Computed values

When InAu2Sn in F-43m is calculated with PBE, the density of electronic states g(E) within roughly 0.2 eV on either side of the Fermi level is 0.481 states/eV per atom and the average electron speed at the Fermi level is 11.10 10⁵ m/s.
When GeSiCSn in Pmm2 is calculated with PBEsol, the density of electronic states g(E) within roughly 0.2 eV on either side of the Fermi level is 0.267 states/eV per atom and the average electron speed at the Fermi level is 8.320 10⁵ m/s.
When TaNbAsP in Cm (-0.75% biaxial strain in the (010) plane) is calculated with LDA, the density of electronic states g(E) within roughly 0.2 eV on either side of the Fermi level is 0.161 states/eV per atom.
When CoCuIn3 in P3m1 is calculated with PBE, the density of electronic states g(E) within roughly 0.2 eV on either side of the Fermi level is 0.399 states/eV per atom, the direction-averaged Drude plasma frequency is 4.092 eV, the bare in-plane plasma frequency ω<sub>p</sub>,ab is 4.480 eV, the free-carrier plasma energy in the c direction is 3.175 eV, the ρ<sub>0λ</sub> averaged over transport directions is 17.12 10⁻¹⁶ Ω m² and the ρλ perpendicular to the c-axis is 14.64 10⁻¹⁶ Ω m².
When InGaAs2 in R-3m (on the lattice of InGaSb2) is calculated with PBE, the density of electronic states g(E) within roughly 0.2 eV on either side of the Fermi level is 0.760 states/eV per atom.
We ran PBEsol on rock-salt YSb and found that its density of electronic states g(E) within roughly 0.2 eV on either side of the Fermi level is 0.149 states/eV per atom, its melting temperature is 2183 K and its average electron speed at the Fermi level is 7.388 10⁵ m/s. Experiment gives it a melting point of 2310 °C (cubic).
We ran PBE on rutile-type WO<sub>2</sub> and found that its density of electronic states g(E) within roughly 0.2 eV on either side of the Fermi level is 0.262 states/eV per atom.
When InBi in P4/nmm (+1.2% uniaxial strain along [001]) is calculated with PBE+D3(BJ), the density of electronic states g(E) within roughly 0.2 eV on either side of the Fermi level is 0.280 states/eV per atom, the average electron speed at the Fermi level is 6.623 10⁵ m/s, the strain energy E<sub>s</sub> is 0.310 meV atom⁻¹ and the applied uniaxial stress (σ > 0 for tension) is 0.331 GPa.
We ran LDA on Ir<sub>2</sub>Ni in P-3m1 (on the lattice of Co2Ni) and found that its density of electronic states g(E) within roughly 0.2 eV on either side of the Fermi level is 0.879 states/eV per atom and its average electron speed at the Fermi level is 5.429 10⁵ m/s.
We ran SCAN on FeSe in P4/nmm (-1.5% biaxial strain in the (001) plane) (remark: doubtful) and found that its density of electronic states g(E) within roughly 0.2 eV on either side of the Fermi level is 0.771 states/eV per atom and its average electron speed at the Fermi level is 2.419 10⁵ m/s.
We ran r²SCAN+rVV10 on SnCd<sub>3</sub>Se<sub>2</sub>Te<sub>2</sub> in P4mm (+1% biaxial strain in the (001) plane) and found that its density of electronic states g(E) within roughly 0.2 eV on either side of the Fermi level is 0.171 states/eV per atom.
When MoReS<sub>2</sub>Se<sub>2</sub> in P-6m2 (+1.2% biaxial strain in the (0001) plane) is calculated with PBE, the density of electronic states g(E) within roughly 0.2 eV on either side of the Fermi level is 0.441 states/eV per atom.
We ran PBEsol on CrTiNbN<sub>3</sub> in P3m1 (-1% biaxial strain in the (11-20) plane) and found that its density of electronic states g(E) within roughly 0.2 eV on either side of the Fermi level is 0.403 states/eV per atom, its spin polarisation near the Fermi level is -7.22 %, its max. atomic spin moment m<sub>s</sub> is 2.162 μ_B, its strain energy E<sub>s</sub> is 3.526 meV atom⁻¹ and its half-trace of the in-plane stress tensor (compression negative) is -5.840 GPa.
We ran PBEsol on Cd<sub>3</sub>SeTe<sub>2</sub> in P-3m1 and found that its density of electronic states g(E) within roughly 0.2 eV on either side of the Fermi level is 0.346 states/eV per atom.
We ran LDA on B2 ScAl and found that its density of electronic states g(E) within roughly 0.2 eV on either side of the Fermi level is 0.393 states/eV per atom and its average electron speed at the Fermi level is 4.373 10⁵ m/s.
When MgCu<sub>3</sub>O<sub>4</sub> in P-43m (at 16 GPa) is calculated with PBEsol, the density of electronic states g(E) within roughly 0.2 eV on either side of the Fermi level is 1.040 states/eV per atom and the max. atomic spin moment m<sub>s</sub> is 0.000 μ_B.